Simulation summary

At the r²SCAN level, interstitial H near the interface of HfO<sub>2</sub>/SiO<sub>2</sub> on Si(001) (2.0 Å into the amorphous HfO2 from interface 3, the second interface of SiO2 with HfO2, bonded to 1 O at charge +1, bonded to 2 Hf at charge -1) (remark: one site in one model; its depth differs with its charge; the same calculation in HSE06 missed its lab check) shows a thermodynamic transition level ε(+1/-1) relative to the Si valence band maximum of 0.07 eV.
According to TASK, interstitial H near the interface of Si2N2O on Si(001) (1.0 Å into the Si from interface 1, bonded to 1 Si at charge +1, bonded to 1 Si at charge -1) (remark: one site in one model; one charge is only metastable; includes a wider rearrangement of the stack; its depth differs with its charge; the same calculation in HSE06 missed its lab check) has a thermodynamic transition level ε(+1/-1) relative to the Si valence band maximum of 1.69 eV.
At the TASK level, a regular Si-Si bond with added N near the interface of SiO2 on Si(001) (0.2 Å into the amorphous SiO2 from interface 2) (remark: one site in one model; its rebonding leaves an atom further out short of a bond; the same calculation in HSE06 missed its lab check) shows a thermodynamic transition level ε(0/-1) relative to the Si valence band maximum of 0.89 eV.